Calculated properties

GFN1-xTB (tight binding) gives Ti8C5 (space group R-3m) (-2.25% biaxial strain in the (0001) plane) an energy relative to the unstrained cell of 13.57 meV/atom and a mean in-plane stress, positive in tension of -8.767 GPa.

DFT (PBEsol) predicts that Tl₂BiSbS₄ (space group C2/m, #12) (+3% shear strain between [100] and [010]) has an energy relative to the unstrained cell of 2.716 meV/atom and a shear stress of 1.139 GPa.

WC predicts that PbSnTe2 (space group P4/mmm) (+1.6% uniaxial strain along [001]) has an energy relative to the unstrained cell of 2.957 meV/atom and a uniaxial stress, positive in tension of 1.901 GPa.

DFT (PBEsol) gives beta-Mg2P2O7 (space group C2/m) (-1.6% biaxial strain in the (001) plane) an energy relative to the unstrained cell of 3.618 meV/atom and a mean in-plane stress, positive in tension of -3.130 GPa.